Simulation summary

4H-silicon carbide, vacant carbon site complexed with carbon-site chlorine, 4H polytype, charge +2, spin 1/2, on the quasi-cubic site of C and the quasi-cubic site of C, about C1 symmetry, nucleus: Cl with 3 Si at 2.23 to 2.29 Å, part of the defect, 3.59 Å from the atom with the most spin by DD-PBE0 on HSE06 geometries (remark: the isotropic part lacks core polarization) => ³⁵Cl isotropic hyperfine coupling constant -6.47 MHz, ³⁵Cl dipolar hyperfine constant T (A∥ = a_iso + 2T) -0.40 MHz